Hf2Zr2NbN5 [I4mm] | HSE03 | theoretical band gap: 0.0 eV
Co2Ag [P-3m1] | MACE-MPA-0 (machine-learned potential) | softest optical mode frequency at q = 0 (negative if unstable): 38.76 1/cm
orthorhombic ZrTl2Ga [Fmmm] | GGA-PBEsol | elastic-constant Debye temperature TD: 241.6 K
tetragonal Zr2CoZn [P4/mmm], neutral cobalt vacancy, 32-site supercell | r²SCAN | electronic density of states near the Fermi level (within about 0.4 eV): 0.717 states/eV per atom | spin polarization near EF: 5.71 % | total magnetization of the cell: 0.981 μB | highest spin moment of any atom: 1.604 μB
(110)-oriented monoclinic Bi2Si2O7 surface [C2/m], slab thickness = 11.1 Å | r²SCAN+D3(BJ)-ATM | ionization potential: 6.4 eV
Li6Ta6O17N [P1] | GGA-PBEsol (remark: doubtful: the cell isn't fully relaxed) | highest spin moment of any atom: 0.595 μB
Pt5P2 [C2/c], Ni substituting for Pt (site 3 of 3), 10% Ni | HSE | electronic density of states near the Fermi level (within about 0.4 eV): 0.305 states/eV per atom
Cs2KRhCl6 [Fm-3m] | MACE-MPA-0 (machine-learned potential) | formation energy: -1.6 eV atom⁻¹
WMoRuNi [Pmmm], neutral Ni-on-W antisite, 32-atom cell, from the pure elements | GGA-PBEsol | E_form: 0.5 eV
(110)-oriented orthorhombic Sc3Rh surface [Pnma], slab thickness = 7.8 Å | GGA-PBEsol | work function: 3.6 eV
monoclinic Ba2V3O9 [P21], tantalum replacing vanadium (site 2 of 3), substitution level 1/6 | GGA-PBEsol | total magnetization of the cell: 2 μB | highest spin moment of any atom: 0.702 μB
CaRh6Ge3Sb [P-6m2], In substituting for Ge, 1 in 9 | r²SCAN | electronic density of states near the Fermi level (within about 0.4 eV): 0.396 states/eV per atom
orthorhombic SrAg2S2 [Fddd] | HSE | theoretical widest band gap in the vicinity of the Fermi level: 3.055 eV | theoretical electronic gap between occupied and empty levels: 3.055 eV
W3P [C2], S substituting for P, 1 in 8 | vdW-DF-C09 (remark: doubtful: it includes the strain energy of another functional's geometry) | substitutional energy: 0.9 eV
VPd2Ag [P4/mmm], (110) surface, 9.8 Å film | MACE-MPA-0 (machine-learned potential) | surface energy per unit area: 1.4 J/m²
KAuCl2 [P63/mmc], (11-20) surface, 9.9 Å film | PET-OMAD-S (machine-learned potential) | surface energy per unit area: 0.1 J/m²
orthorhombic VSe2 [Cmcm] | HSE12s | highest spin moment of any atom: 1.361 μB
hexagonal Nb4InC2O [P-6m2], neutral niobium vacancy (6-fold site), pure-element reservoirs, 32-atom supercell | GGA-PBEsol | E_form: 1.1 eV
cubic Ni2SiO4 [Fd-3m], tellurium replacing nickel, substitution level 1/8 | GGA-PBEsol (remark: doubtful: the moment doesn't fit the electron count, so bands are partly filled on this k-mesh) | total magnetization of the cell: 13.46 μB | highest spin moment of any atom: 1.583 μB
(110)-oriented monoclinic V3S4 surface [C2/m], slab thickness = 15.3 Å | r²SCAN (remark: not the ground state; doubtful) | total magnetic moment per atom: 0.4 Bohr magnetons per atom
monoclinic Y2HfZrN4 [P2/m], neutral zirconium-on-hafnium antisite defect, 32-site supercell | r²SCAN+SOC | electronic density of states near the Fermi level (within about 0.4 eV): 0.222 states/eV per atom
BeCd2SeTe2 [I-4m2] | MS0 | mean atomic volume: 28 Å³/atom
(100)-oriented tetragonal SrInP surface [P4/nmm], slab thickness = 4.3 Å | GGA-PBEsol | surface energy per unit area: 0.7 J/m²
tetragonal SrYSe2F [P4/nmm] | GGA-PBEsol | formation energy: -2.5 eV atom⁻¹